Task: estimate the r2SCAN+rVV10 result for the reaction SiH(NMe2)3 → SiH(NMe2)2* + NMe2* (dissociative adsorption) on clean ZnO(10-10) surface (wurtzite, B4) (1.34 nm² slab cell) (remark: crowded by its periodic images; the saddle may be that of another motion).
Answer: Bader charge of the reacting Zn atom at the transition state 1.24 e, Bader charge of the reacting O atom at the transition state -1.53 e, Bader charge of the reacting Si atom at the transition state 3.11 e and Bader charge of the reacting N atom at the transition state -1.13 e